Calculated properties

Within HSE06 hybrid DFT, Ge on Al's site next to Zr on Al's site in alpha-Al2O3 (space group R-3c) (charge +1, spin 1/2, about C3 symmetry, nucleus: O with 1 Ge at 1.82 Å and 3 Al at 1.88 to 2.06 Å, 1.82 Å from the atom with the most spin, mean of 3 alike) (remark: this charge is never the stable one) is found to have a spin-up minus spin-down p occupation in the atom's PAW sphere of 0.041 electrons.